Simulation summary

formula & case & functional & theoretical minimum direct band gap [eV] & expt. \\
\hline
chalcopyrite AgInS$_2$ & (110) surface, 8.2 Å film & HSE06@PBE & 2.194 & bulk AgInS2 (chalcopyrite, I-42d): band gap 1.9 eV (298 K, low-temperature form) \\